{"formula": "AgScTe2", "sg": "R3m", "xc": "r2SCAN+rVV10", "electrons per atom (filled shells, Te 5p)": 4.7, "band centre from the valence band top (filled shells, Te 5p) [eV]": -2.84}
{"formula": "VRhIr", "sg": "Cmcm", "xc": "r2SCAN meta-GGA", "states at the Fermi level [per eV per atom]": 0.97}